compound & space group & case & lab value & theory & remark & calculated energy band gap [eV] \\
\hline
Pb2CaB6O12 & R-3 & - & - & HSE & - & 5.65 \\
Y$_{3}$O$_{2}$ & R$\bar{3}$m & at the lattice parameters of Y$_{3}$N$_{2}$ & - & GGA-PBEsol & - & 0.00 \\
Ir$_{2}$CoNiAl$_{4}$ & P4mm & - & - & HSE & - & 0.00 \\
CuPt-ordered Ga$_{2}$PAs & - & at 2 GPa & GaP0.5As0.5 (alloy, F-43m) at ambient pressure: band gap 2.05 eV & GW (G0W0@PBE) & - & 1.86 \\
C$_{7}$H$_{5}$N & Pc & - & - & r2SCAN+D3(BJ)-ATM & - & 3.72 \\
Ni$_{2}$Cu$_{4}$Al & R3m & under biaxial strain of -2.4% in the (0001) plane, other dimensions fixed & - & GGA-PBEsol & - & 0.00 \\
La3B2C2N2 & C2/m & - & - & HSE & - & 0.00 \\
BeCu$_{2}$GeS$_{4}$ & C2 & - & - & r²SCAN & - & 1.30 \\
Y$_{2}$Ga$_{4}$ScAlN$_{8}$ & Amm2 & under uniaxial strain of -3% in the [001] direction & - & AM05 & - & 1.43 \\
C$_{11}$H$_{24}$Cl$_{6}$Ga$_{2}$Te$_{2}$ & P$\bar{1}$ & - & - & LC-ωPBE & - & 10.26 \\
tetragonal CHN & I4mm & - & - & M05-2X & - & 11.46 \\
Mg2Cu4SiGeS6Se2 & Cm & at 20 GPa & - & HSE & - & 1.91 \\
PbVNO$_{2}$ & P4/mmm & - & - & rSCAN & - & 0.00 \\
HgGa4As4Se & R3m & +1.2% uniaxial strain along [1-100] & - & DFT-LDA & - & 0.00 \\
C22H18O2 & P-1 & at 1 GPa & - & DD-PBE0 & - & 4.23 \\
RbMoTeO6 & P-31c & - & - & r2SCAN-L & - & 0.00 \\
Fe$_{7}$GaN$_{2}$ & P4/mmm & - & - & PBEsol+DMFT & - & 0.00 \\
orthorhombic SiS$_{2}$ & - & biaxial ε$_{∥}$ = -3%, (010) plane & - & HSE06+D3 & - & 3.93 \\
PbLi4P2 & Cmmm & on the lattice of CaLi4P2 & - & DFT-LDA & - & 0.00 \\
beta-CuCNS & R3m & -1% biaxial strain in the (10-10) plane & CuCNS (β, R3m): optical gap 3.6 eV (p-type, absorption edge at 345 nm, diffuse reflectance) & HSE & - & 3.48 \\
Ru$_{4}$Ag$_{2}$CuNi$_{5}$ & Cm & ordered Cm structure with 22% unlike-atom pairs & - & HSE & - & 0.00 \\
Cs$_{3}$TaO$_{4}$ & I$\bar{4}$2m & - & - & HSE & - & 4.48 \\
CsCN & R3m & - & - & BEEF-vdW & - & 4.94 \\
In$_{4}$Ga$_{2}$N$_{5}$As & P3m1 & - & - & HSE & - & 0.00 \\
HgSnZn$_{2}$Te$_{4}$ & C2/m & - & - & GGA-PBEsol & - & 0.00 \\
Nb$_{2}$AuAl$_{3}$ & R$\bar{3}$m & at the lattice parameters of Nb$_{2}$NiAl$_{3}$ & - & N12 & - & 0.00 \\
Nb$_{2}$Co & P$\bar{3}$m1 & biaxial ε$_{∥}$ = -1%, (0001) plane & - & GGA-PBEsol & - & 0.00 \\
Mg$_{3}$CuO$_{4}$ & Cmmm & - & - & HSE & doubtful & 2.45 \\
Ir$_{8}$Ni$_{3}$ & C2/m & - & - & DFT-LDA & - & 0.00 \\
Ir$_{4}$Fe & R$\bar{3}$m & - & - & PBEsol+DMFT & - & 0.00 \\
Rb2SiH6 & Fm-3m & -1% biaxial strain in the (111) plane & - & HSE & - & 3.18 \\
LiMgSc$_{8}$Cu$_{2}$Zn$_{4}$ & P2/m & - & - & r²SCAN & - & 0.00 \\